Simulation summary

| compound | symmetry | case | functional | remark | result | observed |
|---|---|---|---|---|---|---|
| Ag$_{2}$HgSiS$_{2}$Te$_{2}$ | C2, #5 | - | GW (G₀W₀@r2SCAN) | - | theoretical smallest direct gap 1.210 eV | - |
| Na$_{2}$Cr$_{2}$O$_{7}$ (sodium bichromate) | C2/m, #12 | - | r²SCAN | doubtful | hole mass (harmonic mean over directions) 4.347 m_e | - |
| Y$_{2}$O$_{3}$ (yttria) | Pbca, #61 | fixed In$_{2}$O$_{3}$ cell | GW (G₀W₀@PBE) | - | theoretical smallest direct gap 6.164 eV | unstrained Y2O3 (Ia-3): band gap = 5.7 eV |
| Ca$_{2}$FeCuO$_{4}$ | C2/m, #12 | 4.5 GPa | PBEsol | - | largest spin moment on one atom 2.412 μB | - |
| ordered Ba$_{2}$HgAs$_{0.5}$P$_{1.5}$ | P1, #1 | ordered Cm structure with 44% unlike-atom pairs | HSE06 | - | lattice constant a 17.18 Å; lattice constant b 4.498 Å; lattice constant c 8.036 Å; density 5.982 g/cm³; mean distance to the nearest neighbour 2.886 Å | - |
| CsNaOsO$_{4}$ | I$\bar{4}$, #82 | +2% strain applied along the [001] axis | PBEsol | - | mean electron effective mass 3.68 electron masses | - |
| NiAu$_{2}$ | C2/m, #12 | 4 GPa | PBEsol | - | density of states within about 0.2 eV of the Fermi level 0.805 states/eV per atom; spin polarisation near the Fermi level -35.49 %; largest spin moment on one atom 0.267 μB | - |
| PdAu$_{5}$ | C2/m, #12 | fixed NiAu$_{5}$ cell | LDA | - | density of states within about 0.2 eV of the Fermi level 0.280 states/eV per atom | - |
| K2NiF4-type C2S | I4/mmm, #139 | - | MACE-MPA-0 (machine-learned potential) | - | elastic constant C44 113.5 GPa; Poisson's ratio (Hill average) 0.222; longitudinal speed of sound in a polycrystal 8.960 km/s; transverse speed of sound in a polycrystal 5.354 km/s; elastic Debye temperature 795.0 K | - |
| ordered Zn$_{0.5}$Hg$_{0.5}$Se$_{0.75}$S$_{0.25}$ | Pm, #6 | - | r²SCAN | - | theoretical band gap 0.47 eV | - |
| VCo2 | Immm | on the lattice of VPt2 | optB88-vdW | doubtful | net magnetic moment 0.61 μB per atom | - |
| Hf$_{2}$PdN | Cmcm, #63 | +2% strain applied along the [100] axis | HSE06 | - | density of states within about 0.2 eV of the Fermi level 0.495 states/eV per atom; energy relative to the unstrained cell 4.241 meV/atom; uniaxial stress, positive in tension 5.029 GPa | - |
| LuAlSi$_{2}$ | P$\bar{3}$m1, #164 | - | r²SCAN | - | formation energy -0.41 eV per atom | - |
| L12 Ag$_{3}$In | - | - | PET-OMAD-S (machine-learned potential) | - | bulk modulus 94 GPa | - |
| Ba$_{2}$MgAgAl$_{4}$ | C2/m, #12 | -0.8% strain applied along the [010] axis | r2SCAN+SOC | - | density of states within about 0.2 eV of the Fermi level 0.586 states/eV per atom | - |
| Co$_{2}$RhNi$_{2}$Al$_{5}$ | Amm2, #38 | biaxially strained by +1% in the (010) plane, cell otherwise fixed | PET-OMat-S (machine-learned potential) | - | energy relative to the unstrained cell 2.982 meV/atom; mean in-plane stress, positive in tension 3.806 GPa | - |
| Sc$_{2}$Cu$_{2}$Sn | P4/mbm, #127 | - | LDA | doubtful | density of states within about 0.2 eV of the Fermi level 0.471 states/eV per atom | - |
| NbPt$_{3}$ | P2$_{1}$/m, #11 | -2.4% (010) biaxial strain | PBEsol | - | theoretical band gap 0.00 eV | - |
| CdZnAsH | R$\bar{3}$m, #166 | - | r²SCAN | - | volume 16.6 Å³ per atom | - |
| W$_{2}$B (ditungsten boride) | I4/mcm, #140 | 6 GPa | r²SCAN | - | density of states within about 0.2 eV of the Fermi level 0.528 states/eV per atom | - |
| ordered ZnSn$_{0.5}$Ge$_{0.5}$P$_{2}$ | C2, #5 | C2 ordering | r²SCAN | - | hole mass (harmonic mean over directions) 0.221 m_e; energy relative to the I-4 order 3.605 meV/atom | - |
| Hf$_{3}$Mo$_{4}$N$_{7}$ | C2/m, #12 | - | PBEsol | - | formation energy -1.01 eV per atom | - |
| LiMoPO | Pmma | -2.4% biaxial strain in the (100) plane | r²SCAN | - | lattice constant a 5.926 Å; lattice constant b 3.031 Å; lattice constant c 6.133 Å; density 4.519 g/cm³; mean distance to the nearest neighbour 2.026 Å; shortest distance from P to its first shell of neighbours 2.452 Å | - |
| CoPtFe$_{5}$ | R3m, #160 | - | PBEsol | - | net magnetic moment 2.14 μB per atom | - |
| Ga4N3P | Amm2 | - | r²SCAN | - | volume 13.5 Å³ per atom | - |
| MnPd3Zn4 | P4/mmm | +1% biaxial strain in the (001) plane | PBEsol | - | theoretical band gap 0.00 eV | - |
| YZnGa$_{2}$ | P4/nmm, #129 | - | r²SCAN | - | formation energy -0.40 eV per atom | - |
| Zn2PN3 | Cmc21 | -1.2% uniaxial strain along [100] | r²SCAN | - | volume 10.4 Å³ per atom | - |
| V5CrFe4 | P4/mmm | - | rVV10 | - | volume 12.1 Å³ per atom | - |
| NbAg$_{3}$ | Fm$\bar{3}$m, #225 | - | PBEsol | - | density of states within about 0.2 eV of the Fermi level 0.434 states/eV per atom; mean Fermi velocity 3.977 10⁵ m/s; shear modulus (Hill average) 38.55 GPa; Young's modulus (Hill average) 106.5 GPa; elastic constant C11 160.4 GPa; elastic constant C12 145.5 GPa | - |
| Pt$_{2}$Zn$_{4}$GaSi | P$\bar{6}$2m, #189 | - | r²SCAN | - | density 10.15 g/cm³; mean distance to the nearest neighbour 2.509 Å; lattice constant a 7.270 Å; lattice constant c 8.033 Å | - |
| C10H6Cl6N2O2 | P-1 | - | G0W0+BSE | - | binding energy of the lowest direct exciton 1.229 eV; energy of the lowest bright exciton 3.786 eV; refractive index at 589 nm with excitons 1.841 | - |